Calculated properties

Formula	Space group	Case	Theory	Remark	Density of states within about 0.4 eV of the Fermi level [states/eV per atom]
cubic WAl12	No. 204	mercury-on-aluminum substitution, 1 in 24	DFT (PBEsol)	-	0.384
orthorhombic ZnWSe4	No. 30	-	hybrid DFT (HSE06)	-	0.215
monoclinic Si8CGe7	No. 6	gallium-on-silicon substitution (site 3 of 8), 1 in 16	DFT (PBEsol)	-	0.151
cubic Ba2Ir3O9	No. 197	boron-on-oxygen substitution (site 2 of 2), 1 in 18	r2SCAN+SOC	-	0.463
hexagonal Cr4AuGaC2	No. 187	-	DFT (r2SCAN)	doubtful: the cells may be in different spin or electronic states, so their differences needn't come from the stated change	0.919
trigonal Ti2Ru2NiAl	No. 156	neutral ruthenium vacancy (next to 2 Al, 3 Ni, 3 Ru and 6 Ti), 36-atom cell	r2SCAN+rVV10	-	0.692
Sc6CoTe2	P-62m	neutral Te-on-Sc antisite (13-fold site), 27-atom cell	DFT (r2SCAN)	-	0.895
rhombohedral Ca4RhAu3	No. 166	-	WC	-	0.476
Mg8Ga	I4/mmm	-	DFT (r2SCAN)	-	0.367
hexagonal HfTa2Nb3N6	No. 187	neutral nitrogen interstitial, 48-atom cell	GAM	-	0.227
tetragonal La5Al2Sn	No. 140	neutral lanthanum vacancy (14-fold site), 32-atom cell	BEEF-vdW	-	1.192
hexagonal Sc5Ir3	No. 193	-	hybrid DFT (HSE06)	-	0.598